Computed values

ordered ScGa0.5Al0.5O3 [#8], -1% uniaxial strain along [100] by DFT (PBEsol) -> average electron effective mass 0.50 m_0
Sr2AlTaO6 [#123], +1.5% biaxial strain in the (001) plane by DFT (PBE) -> calculated direct gap E_g,dir 1.654 eV
Lu2Ni2O5 [#55] by PBE+U -> highest spin moment of any atom 1.740 μB
wurtzite InSb [#186], -1% biaxial strain in the (0001) plane by TPSS -> ΔE vs. the undeformed cell 2.104 meV atom⁻¹, average in-plane normal stress (+ tensile, − compressive) -0.875 GPa
Ba2RuNbO6 [#123], +3% uniaxial strain along [110] by DFT (r2SCAN) -> lattice parameter a 4.115 Å, c 8.033 Å, mass density 6.899 g/cm3, mean nearest-neighbor separation 2.170 Å, minimum distance from O to its nearest neighbors 1.949 Å, longest center-to-vertex distance in the O coordination polyhedron 2.067 Å
HfSSe [#156] by PBE+D3(BJ) -> calculated direct gap E_g,dir 1.573 eV
In6AlAs7 [Cm], -0.8% uniaxial strain along [100] by DFT (PBEsol) -> calculated electronic band gap 0.0 eV
GeSi2 [#164] by DFT (r2SCAN) -> calculated direct gap E_g,dir 1.413 eV
VSnSe4 [P-3m1] by HSEsol -> net magnetic moment μ 0.2 μB per atom
ordered ZnS0.5Se0.5 [#115] by DFT (PBEsol) -> lowest optical-branch frequency at the BZ center (negative for an imaginary mode) 69.47 1/cm, one-third of the trace of the high-frequency dielectric tensor 6.722, static refractive index n(0) averaged over directions 2.593
WMoAl10 [P312], +0.5% uniaxial strain along [1-100] by PET-MAD-S 1.6 (machine-learned potential) -> average volume per atom 15 A^3/atom
Sr2CuCrF10 [P-1] by DFT (r2SCAN) -> highest spin moment of any atom 2.550 μB